orthorhombic CdPb2Te3 (Immm, no. 71), neutral Te on the Pb site, 30-atom supercell, referenced to the pure elements
functional: r2SCAN
defect formation energy: 2.04 eV

monoclinic Hg5CdSTe5 (Cm, no. 8), neutral Te vacancy defect (site 3 of 5), 36-atom supercell, referenced to the pure elements
functional: HSE06
remark: doubtful: it includes the strain energy of another functional's geometry
defect formation energy: 1.65 eV

rhombohedral VWNb3C5 (R3m, no. 160), neutral C vacancy defect (site 5 of 5), 40-atom supercell, referenced to the pure elements
functional: PBEsol
remark: doubtful
defect formation energy: -0.49 eV

triclinic Al3In3N4P2 (P1, no. 1), neutral N vacancy defect (next to 1 Al), 24-atom supercell, referenced to the pure elements
functional: r2SCAN
defect formation energy: 2.61 eV

tetragonal Pd5Se8 (I-4m2, no. 119), neutral native Se interstitial, 26-atom supercell, Pd-rich conditions
functional: r2SCAN
defect formation energy: 1.10 eV

Zr2Nb2Pd (I4/mmm), neutral Zr-on-Pd antisite, 25-atom cell, from the pure elements
functional: HSE06
remark: doubtful: it includes the strain energy of another functional's geometry
defect formation energy: 3.01 eV

LiRh4GaO8 (F-43m), neutral Ga-on-Li antisite, 56-atom cell, from the pure elements
functional: r2SCAN
defect formation energy: 2.77 eV

monoclinic HfPTe (C2/m, no. 12), neutral native P interstitial, 30-atom supercell, referenced to the pure elements
functional: HSE06
remark: doubtful: it includes the strain energy of another functional's geometry
defect formation energy: 3.10 eV

monoclinic AgScTe2 (P2/m, no. 10), neutral Sc vacancy defect (site 1 of 2), 32-atom supercell, referenced to the pure elements
functional: r2SCAN
defect formation energy: 4.59 eV

Nb3Mo9Al4 (P-4m2), neutral Mo vacancy (site 3 of 3), 32-atom cell, from the pure elements
functional: LAK
remark: doubtful: it includes the strain energy of another functional's geometry
defect formation energy: 2.54 eV

trigonal TaHfS2Te2 (P3m1, no. 156), neutral Ta on the Te site (next to 3 Ta), 24-atom supercell, referenced to the pure elements
functional: r2SCAN+D3(BJ)
defect formation energy: 3.15 eV

tetragonal BiMgRb (P4/nmm, no. 129), neutral Bi vacancy defect, 24-atom supercell, referenced to the pure elements
functional: PBEsol
defect formation energy: 2.78 eV

orthorhombic BiAg14Au (Amm2, no. 38), neutral O interstitial, 32-atom supercell, referenced to the pure elements
functional: HSE06
remark: doubtful: it includes the strain energy of another functional's geometry
defect formation energy: 0.76 eV

CsKMg2Sb2 (P4mm), neutral Sb vacancy (site 2 of 2), 24-atom cell, from the pure elements
functional: PBEsol+D3(BJ)
remark: doubtful: it includes the strain energy of another functional's geometry
defect formation energy: 3.54 eV

InGa3Te3S (P3m1), neutral Ga vacancy (site 2 of 3), 32-atom cell, from the pure elements
functional: r2SCAN+D3(BJ)
remark: doubtful: it includes the strain energy of another functional's geometry
defect formation energy: 2.41 eV

trigonal SnTaHf2S8 (P3m1, no. 156), neutral S vacancy defect (site 7 of 8), 48-atom supercell, referenced to the pure elements
functional: optB88-vdW
remark: doubtful: it includes the strain energy of another functional's geometry
defect formation energy: 4.46 eV

orthorhombic RhZnScO4 (Imma, no. 74), neutral Zn on the Sc site, 28-atom supercell, referenced to the pure elements
functional: LDA
remark: doubtful: it includes the strain energy of another functional's geometry
defect formation energy: 6.08 eV

TaOI2, neutral Ta vacancy defect in a sheet, 32-atom supercell, referenced to the pure elements
functional: PBEsol
remark: doubtful: the cell isn't fully relaxed
defect formation energy: 5.78 eV

cubic PtGeTe (P2_13, no. 198), neutral native Ge interstitial, 24-atom supercell, referenced to the pure elements
functional: MACE-MPA-0+D3(BJ) (machine-learned potential)
defect formation energy: 2.41 eV

tetragonal RhSrGe3 (I4mm, no. 107), neutral Sr vacancy defect, 25-atom supercell, referenced to the pure elements
functional: PBEsol
defect formation energy: 3.90 eV

orthorhombic TiHfGe2O8 (Imm2, no. 44), neutral Ge vacancy defect (site 1 of 2), 24-atom supercell, referenced to the pure elements
functional: r2SCAN
defect formation energy: 11.24 eV

trigonal VMo2WTe8 (P3m1, no. 156), neutral Te vacancy defect (site 4 of 8), 36-atom supercell, referenced to the pure elements
functional: BEEF-vdW
remark: doubtful: it includes the strain energy of another functional's geometry
defect formation energy: 1.89 eV

monoclinic lutetium pyrosilicate (P2_1/c, no. 14), neutral He interstitial, 44-atom supercell, referenced to the pure elements
functional: r2SCAN
defect formation energy: 0.78 eV

monoclinic Al7P5As2 (Cm, no. 8), neutral Al vacancy defect (site 1 of 7), 42-atom supercell, referenced to the pure elements
functional: HSE06
defect formation energy: 5.70 eV